First-principles data

monolayer of MoS2, then modified (added O: 5.7 per nm²), recoil ejection of MoO6S from the surface, kick along the outward normal to the group MoO6S as a whole, which has 1 Mo-O bond to the surface and whose Mo lies 2.66 Å below the highest atom, 1.40 nm² cell at 0 K, one trajectory after a recoil of 2.389 eV
functional: r2SCAN molecular dynamics
remark: may be off, as the trajectory didn't conserve energy well
restoring force on MoO₆S at 38.04 fs: 2.17 eV/Å
restoring force on MoO₆S at 92.04 fs: 1.16 eV/Å
restoring force on MoO₆S at 170.04 fs: 0.08 eV/Å

silicon (Si), Te_Si center, q = +2
functional: PBEsol
isotropic on-site force constant of Te: 9.1 eV/Å²

initially bare wurtzite ZnO(10-10), after adsorbing 0.7 HBr per nm², reaction HBr(g) → HBr(surface, split or whole), 1.34 nm² cell
functional: r2SCAN+rVV10
remark: not checked against measurements
mean energy change of the reaction on going from zero to this coverage: -2.43 eV

amorphous InGaZnO₄ quenched at 3 K/ps, Ga atom (bonded to 4 O; 3.58 Å from the defect) at an O vacancy (charge +2; the missing O was bonded to 1 In, 1 Ga and 2 Zn; nearest metals Zn at 2.1 Å, In at 2.2 Å, Zn at 2.3 Å, Ga at 2.6 Å and Ga at 3.6 Å)
functional: r2SCAN
remark: not checked against measurements; a learned potential made the glass; includes a lasting rearrangement of the glass; without the cell's charged background, about 0.2 eV higher per unit of positive charge; with the core hole its sign may differ
initial-state Ga 1s core-level binding energy shift relative to the Ga average in the defect-free film: 0.40 eV
defect-induced initial-state shift in the Ga 1s binding energy of the same atom: 0.17 eV

hydrogenated a-Si containing 10 atomic percent hydrogen (represented by H₁₂Si₁₀₈), reaction Si-H + H2O → Si-OH + H2 of one molecule with one Si-H bond, at one 1.5 Å bond picked as typical, with the attacked Si bonded to 2 H and 2 Si, and the leaving H to 1 Si, with the molecule beside it, before it reacts
functional: r2SCAN+rVV10
remark: a learned potential made the glass
Si(attacked)–H(leaving) distance: 1.50 Å
d(Si–O) between the attacked atom and the O from the molecule: 3.27 Å
r(O_mol···H_transferred): 0.97 Å
H–H distance between the leaving and transferred atoms: 1.73 Å

clean (110) surface of RuAl, Si atom (in C2H6Si; bonded to 2 C, and to 2 Ru of the surface) of reacted SiMe2Cl2 (split into C2H6Si (on Ru) and 2 × Cl (on Al and Ru)), coverage = 1.00/nm2
functional: r2SCAN ΔSCF on r2SCAN+rVV10 geometries
remark: its lab check passed, but had no case like this; other products may be lower
Si 2p3/2 XPS peak position on a Fermi-referenced binding-energy scale calibrated with one measured line: 99.15 eV

hydroxylated monoclinic ZrO₂(-111) with 4.5 bridging OH nm⁻², reaction O-H* + MoO2Cl2 → O-MoO2Cl* + HCl at a full inhibitor layer of butanal (bound by butanal + H* → C4H9O*; 3.0 per nm²), less one molecule per cell,, lateral cell area: 1.33 nm²
functional: optB88-vdW//r2SCAN+rVV10
remark: not checked against measurements; other bonds change too
ΔE_rxn (separated reactants → separated products): -0.74 eV

gaseous Nb(NH2)5, name: pentaamidoniobium
functional: binary-encounter-Bethe (BEB) theory on Hartree-Fock orbitals with an ωB97M-V threshold
remark: not checked against measurements; Hartree-Fock's electronic state may differ from DFT's
total electron-impact ionization cross section Q_ion(10 eV): 0.238 Å²
total electron-impact ionization cross section Q_ion(12 eV): 1.16 Å²
total electron-impact ionization cross section Q_ion(15 eV): 3.00 Å²
total electron-impact ionization cross section Q_ion(20 eV): 6.70 Å²
total electron-impact ionization cross section Q_ion(30 eV): 12.0 Å²
total electron-impact ionization cross section Q_ion(50 eV): 16.6 Å²